Crystal; Space group; Case; Method; Result
Hg3W8S16; P-3m1; interstitial H; the study of a defect (r²SCAN+rVV10, against HSE06's band edges); defect formation energy E_f (EF at midgap, most favorable chemical potentials) 0.94 eV
chalcopyrite AgAlS2; I-42d; Be on Al's site; the study of a defect (r²SCAN+rVV10, against HSE06's band edges, with one trapped carrier's self-interaction removed); defect formation energy E_f (EF at midgap, most favorable chemical potentials) 0.08 eV
orthorhombic Cu2 Se1 Si1 Te2; Cmc21, No. 36; hydrogen interstitial; the study of a defect (r²SCAN+rVV10, against HSE06's band edges); defect formation energy E_f (EF at midgap, most favorable chemical potentials) 1.13 eV
Ca4Sn3Te7; R-3m; interstitial H; the study of a defect (r²SCAN+rVV10, against HSE06's band edges); defect formation energy E_f (EF at midgap, most favorable chemical potentials) 1.59 eV
orthorhombic Be3 Po2 Te1; Cmc21, No. 36; hydrogen interstitial; the study of a defect (r²SCAN, against HSE06's band edges); defect formation energy E_f (EF at midgap, most favorable chemical potentials) 1.16 eV
tetragonal Be2 Cu1 Ga1 S4; I-4, No. 82; phosphorus atom occupying a sulfur lattice site; the study of a defect (r²SCAN, against HSE06's band edges); defect formation energy E_f (EF at midgap, most favorable chemical potentials) 0.96 eV
trigonal Br16 H2 Mg9 O2 S24 W12; P3, No. 143; phosphorus atom occupying a sulfur lattice site; the study of a defect (r²SCAN+rVV10, against HSE06's band edges); defect formation energy E_f (EF at midgap, most favorable chemical potentials) 2.55 eV
rhombohedral Mo1 N4 Si2; R3m, No. 160; carbon atom occupying a nitrogen lattice site; the study of a defect (r²SCAN+rVV10, against HSE06's band edges); defect formation energy E_f (EF at midgap, most favorable chemical potentials) 1.72 eV
Sn3O2Br2; Cmcm; interstitial H; the study of a defect (r²SCAN+rVV10, against HSE06's band edges); defect formation energy E_f (EF at midgap, most favorable chemical potentials) 1.45 eV
trigonal Ca5 S6 Sn1; P-3m1, No. 164; hydrogen interstitial; the study of a defect (r²SCAN, against HSE06's band edges); defect formation energy E_f (EF at midgap, most favorable chemical potentials) 1.88 eV
orthorhombic As1 Ga3 P2; Cmc21, No. 36; hydrogen interstitial; the study of a defect (r²SCAN, against HSE06's band edges); defect formation energy E_f (EF at midgap, most favorable chemical potentials) 2.24 eV
orthorhombic La1 O4 Si1 Te1 Y1; Pbcm, No. 57; hydrogen interstitial; the study of a defect (r²SCAN, against HSE06's band edges); defect formation energy E_f (EF at midgap, most favorable chemical potentials) 1.75 eV
tetragonal Al1 Cu1 S4 Sn1; I-4, No. 82; hydrogen interstitial; the study of a defect (r²SCAN, against HSE06's band edges, with one trapped carrier's self-interaction removed); defect formation energy E_f (EF at midgap, most favorable chemical potentials) 1.30 eV
rhombohedral In1 O3 Sc1; R3c, No. 161; hydrogen interstitial; the study of a defect (r²SCAN, against HSE06's band edges); defect formation energy E_f (EF at midgap, most favorable chemical potentials) 0.34 eV
orthorhombic Cs2 S4 Zn3; Ibam, No. 72; potassium atom occupying a zinc lattice site; the study of a defect (r²SCAN, against HSE06's band edges, with one trapped carrier's self-interaction removed); defect formation energy E_f (EF at midgap, most favorable chemical potentials) 0.55 eV
orthorhombic Al7 As3 S6; F222, No. 22; beryllium atom occupying an aluminum lattice site; the study of a defect (r²SCAN+rVV10, against HSE06's band edges, with one trapped carrier's self-interaction removed); defect formation energy E_f (EF at midgap, most favorable chemical potentials) 1.01 eV
rhombohedral Ge2 Pb3 Se6; R-3c, No. 167; hydrogen interstitial; the study of a defect (r²SCAN, against HSE06's band edges); defect formation energy E_f (EF at midgap, most favorable chemical potentials) 0.91 eV
WMoSeS3; Pnma; interstitial H; the study of a defect (r²SCAN+rVV10, against HSE06's band edges); defect formation energy E_f (EF at midgap, most favorable chemical potentials) 2.00 eV
Al2SeS; R3m; Cd on Al's site; the study of a defect (r²SCAN+rVV10, against HSE06's band edges); defect formation energy E_f (EF at midgap, most favorable chemical potentials) 0.99 eV
rhombohedral As2 Mg1 Se2 Sr3 Zn1; R3m, No. 160; selenium vacancy; the study of a defect (r²SCAN+rVV10, against HSE06's band edges); defect formation energy E_f (EF at midgap, most favorable chemical potentials) 1.65 eV
antifluorite dipotassium selenide; -; arsenic atom occupying a selenium lattice site; the study of a defect (r²SCAN, against HSE06's band edges); "defect formation energy E_f (EF at midgap, most favorable chemical potentials) 0.74 eV; acceptor PL peak energy 1.77 eV; defect capture barrier Eb (classical) 1.85 eV"
tetragonal Be1 Cd1 Te2; P-42c, No. 112; hydrogen interstitial; the study of a defect (r²SCAN+rVV10, against HSE06's band edges); defect formation energy E_f (EF at midgap, most favorable chemical potentials) 1.50 eV
protoenstatite (magnesium metasilicate); -; chlorine interstitial; the study of a defect (r²SCAN, against HSE06's band edges); "defect formation energy E_f (EF at midgap, most favorable chemical potentials) 3.29 eV; formation energy of interstitial Cl at mid-gap, referenced to elemental Cl 2.09 eV"
orthorhombic Al2 In1 P3; Cmc21, No. 36; hydrogen interstitial; the study of a defect (r²SCAN+rVV10, against HSE06's band edges); defect formation energy E_f (EF at midgap, most favorable chemical potentials) 2.01 eV
tetragonal Ag1 B1 Be1 Cd1 S4; I-4, No. 82; palladium atom occupying a silver lattice site; the study of a defect (r²SCAN+rVV10, against HSE06's band edges); defect formation energy E_f (EF at midgap, most favorable chemical potentials) 0.88 eV
NaAgCl2; R-3m; Cd on Ag's site; the study of a defect (r²SCAN, against HSE06's band edges, with one trapped carrier's self-interaction removed); defect formation energy E_f (EF at midgap, most favorable chemical potentials) 0.68 eV
cubic F3 Mg3 N1; Pm-3m, No. 221; hydrogen interstitial; the study of a defect (r²SCAN, against HSE06's band edges); defect formation energy E_f (EF at midgap, most favorable chemical potentials) 1.57 eV
cubic As2 Mg4 Te1; Fd-3m, No. 227; lithium atom occupying a magnesium lattice site; the study of a defect (r²SCAN+rVV10, against HSE06's band edges, with one trapped carrier's self-interaction removed); defect formation energy E_f (EF at midgap, most favorable chemical potentials) 0.53 eV
orthorhombic potassium germanium tribromide (KGeBr3); Pnma, No. 62; hydrogen interstitial; the study of a defect (r²SCAN, against HSE06's band edges); defect formation energy E_f (EF at midgap, most favorable chemical potentials) 0.48 eV
trigonal Ba1 Mg1 O2; P3121, No. 152; gold interstitial; the study of a defect (r²SCAN, against HSE06's band edges); "defect formation energy E_f (EF at midgap, most favorable chemical potentials) 2.70 eV; formation energy of interstitial Au at mid-gap, referenced to elemental Au 2.70 eV"
orthorhombic lanthanum rhodium oxide; -; nitrogen atom occupying an oxygen lattice site; the study of a defect (r²SCAN, against HSE06's band edges); defect formation energy E_f (EF at midgap, most favorable chemical potentials) 2.64 eV
monoclinic Ba1 S1 Se1 Sn1; P21/c, No. 14; antimony atom occupying a sulfur lattice site; the study of a defect (r²SCAN+rVV10, against HSE06's band edges, with one trapped carrier's self-interaction removed); defect formation energy E_f (EF at midgap, most favorable chemical potentials) 0.98 eV